First-principles data

* ordered In₀.₈Ga₀.₂P (I4̄): optPBE-vdW (remark: doubtful: it includes the strain energy of another functional's geometry) ΔEf -0.25 eV per atom
* HfZrMoIr intermetallic (F4̄3m), (1 1 0)-oriented surface, 11.5 Å thick film: hybrid DFT (HSE06) electron work function 4.10 eV